First-principles data

crystal; symmetry; case; functional; remark; result
PtAuAl4; P4/mmm; -; r2SCAN; doubtful; electronic density of states near the Fermi level (within about 0.4 eV) 0.371 states/eV per atom
Fr2Na3Br2Cl3; Cm; -; PBEsol; -; formation enthalpy -1.8 eV/atom
Al4ZnGa; P4/mmm; -; TM; -; volume 16 Å^3/atom
MgPd2As; #225; on the lattice of MgPd2Sb; r2SCAN; -; "mean distance to the closest neighbouring atom 2.810 Å; average distance from the As site to its 8 nearest neighbors 2.810 Å"